{"compound": "Fe5Ni7", "space_group": "C2/m", "method": "r²SCAN", "net spin moment [μ_B/atom]": 1.6}
{"compound": "Y-Cu-In compound Y2CuIn", "space_group": "P4/mmm, No. 123", "method": "r²SCAN", "average Bader volume of Y [Å3]": 17.5, "average Bader volume of Cu [Å3]": 25.9, "average Bader volume of In [Å3]": 33.9}
{"compound": "Sc-Rh-Al compound Sc2RhAl", "space_group": "Fm-3m, No. 225", "method": "r²SCAN", "formation energy per atom [eV per atom]": -0.7}
{"compound": "barium neptunium molybdenum oxide (BaNpMoO6)", "space_group": "P312, No. 149", "method": "r²SCAN", "average volume per atom [Å³/atom]": 17}
{"compound": "Zn-Ga compound Zn3Ga13", "space_group": "Cm, No. 8", "method": "r²SCAN", "worst-axis resistivity scaling figure of merit ρ_0 × λ [×10⁻¹⁶ Ω m²]": 9.01}
{"compound": "Mg-Ni-Au compound Mg2NiAu8", "space_group": "Immm, No. 71", "method": "r²SCAN", "density of states at the Fermi level with spin-orbit coupling [per eV per atom]": 0.37}
{"compound": "lithium thallium cobalt chloride (LiTl3Co2Cl8)", "space_group": "P-3m1, No. 164", "method": "HSE", "theoretical bandgap [eV]": 4.2}
{"compound": "CuCr2O5", "space_group": "C2/c", "method": "r2SCAN+U", "Cu local moment [μ_B]": -0.60, "Cr local moment [μ_B]": 1.78}